First-principles data

- Mg at the fcc Cu Σ17(410)[001] symmetric tilt grain boundary, one solute atom per 0.79 nm²: DFT (PBEsol) (remark: the same calculation in r2SCAN missed its lab check) E_seg at the most favorable segregation site, relative to a substitutional site in bulk Cu (negative if bound) -1.03 eV